We ran LAK ΔSCF on r²SCAN geometries on an O atom (neighbours Ga at 1.94 Å (which has 4 O), Zn at 2.04 Å (4 O), In at 2.26 Å (4 O), In at 2.32 Å (6 O); 2.91 Å from the defect) at an O vacancy holding one H (charge +1; as H on metal; the missing O was bonded to 2 In and 1 Zn; nearest metals In at 1.9 Å, In at 2.0 Å, In at 3.2 Å, Zn at 3.4 Å and In at 3.4 Å) in low-density a-InGaZnO4 model with ρ = 5.53 g·cm⁻³ (remark: not checked against measurements; a learned potential made the glass; includes a lasting rearrangement of the glass; without the cell's charged background, about 0.2 eV higher per unit of positive charge) and found that its core-level O 1s binding-energy shift (relative to its element's mean in the defect-free film) is -0.23 eV.